Computed values

the aqueous cleavage of the Si-N bond of Si(CH3)2(NH2)-NHSiH3 (a cluster model of SiCN) by OH⁻ with N(CH3)4⁺, 3 further explicit waters, etchant at 1 mol/L, its parts already together, associative path by ωB97M-V/C-PCM//B3LYP-D4 (remark: this method missed its lab check) => ΔG of the reactant complex vs. separated reactants (25 °C) 33.7 kJ/mol, Gibbs free energy of the first transition state (Si-O bond formation) relative to the separated reactants at 25 °C 63.2 kJ/mol, Gibbs free energy of the intermediate (adduct) relative to the separated reactants at 25 °C 57.1 kJ/mol, Gibbs free energy of TS2 (Si–N bond cleavage with H transfer) relative to the separated reactants at 25 °C 85.5 kJ/mol, ΔG of the product complex vs. separated reactants (25 °C) -22.2 kJ/mol
solution-phase oxidation by ClO⁻ of the Si–Si linkage in SiH(SiH₃)F–SiH₃ (a cluster mimicking silicon, with water as solvent), 3 extra explicit H2O, [etchant] = 1 M, multistep oxidation pathway by PBE0-D3(BJ)/SMD//B3LYP-D4 (remark: this method missed its lab check) => ΔG of the reactant complex vs. separated reactants (25 °C) 23.3 kJ/mol, Gibbs free energy of the intermediate (adduct) relative to the separated reactants at 25 °C 2.0 kJ/mol, Gibbs energy of the second transition state relative to the separated reactants (Si-O forms, Si-Si breaks and O-Cl breaks, 25 °C) 25.9 kJ/mol, ΔG of the product complex vs. separated reactants (25 °C) -463.3 kJ/mol